Within vdW-DF-cx, a 2D sheet of ScHO2 [Cmc21] (2L) is found to have a directionally averaged hole effective mass (harmonic mean) of 0.754 m_e.
Sr2CaF6 [P-3m1] was studied in GLLB-SC (remark: doubtful), where its directionally averaged hole effective mass (harmonic mean) equals 3.582 m_e.
Within DFT (PBE), LaAlSe3 [R3c] is found to have a directionally averaged hole effective mass (harmonic mean) of 0.927 m_e.
Cs2AgCuO2 [C2/m] was studied in DFT (PBE), where its directionally averaged hole effective mass (harmonic mean) equals 0.886 m_e, its VRH shear modulus G equals 4.81 GPa and its modulus of elasticity (Hill average) equals 13.27 GPa.